First-principles data

Task: estimate the DFT (r2SCAN) result for NpAl<sub>2</sub>Si in P4/mmm.
Answer: lead of parallel spins over the best other order -64 meV per magnetic atom

Task: estimate the DFT (r2SCAN) result for Nb<sub>2</sub>MoB<sub>6</sub> in P6/mmm (remark: the magnetic order is undecided).
Answer: lead of parallel spins over the best other order -2 meV per magnetic atom

Q: What does DFT (r2SCAN) give for TcMn<sub>3</sub>Sb<sub>2</sub> in P-4m2?
A: The lead of parallel spins over the best other order is -55 meV per magnetic atom.